compound & system & theory & remark & Pt-Pt bond length (min) [Å] & longest Pt–Pt bond [Å] & Pt–C bond length to the adsorbate [Å] \\
\hline
bare Pt(111) & surface Pt atom (bonded to 9 Pt, and to C of the adsorbate; 0.1 Å above the adsorbate-free surface's top heavy atom; one of 5 alike) beside the adsorbed product of the step Co(C5H5)(CO)* → Co(C5H5)* + CO* (earlier: CoCp(CO)2 dissociates at its bond to CO), coverage 0.94 per nm² & r²SCAN+rVV10 & the program warned about the relaxation's electronic state; the product may have lower forms & 2.72 & 2.88 & 2.09 \\